Simulation summary

Crystal  Symmetry  Functional  Mean imaginary dielectric constant ε₂ due to interband transitions at wavelengths of 800 to 2500 nm
Ba2Ir2Sn2B  #12  DFT-r2SCAN  20
UMoC2  #62  DFT-r2SCAN  38
Y2AgSi2  #127  DFT-r2SCAN  23
Ag2Au5Sb  #65  DFT-r2SCAN  57
Ti2Rh3Pt3  #47  DFT-r2SCAN  29
FeAu  #123  DFT-r2SCAN  22
Sr2TaIr4Ge3  P-4m2  DFT-r2SCAN  24
Ba3Pt2Sn3  Cmcm  DFT-r2SCAN  23
Ca3PtIn3Sn2  #189  DFT-r2SCAN  24
Mg2PtSi2  #127  DFT-r2SCAN  13
NbMnGaC  #164  DFT-r2SCAN  29
Rh7In3  C2/m  DFT-r2SCAN  65
Hf3Ti2Al4  #12  DFT-r2SCAN  37
Sc6Rh5Sn  Immm  DFT-r2SCAN  41
La4Cu  #87  DFT-r2SCAN  47
Ti5Mn3  #123  DFT-r2SCAN  29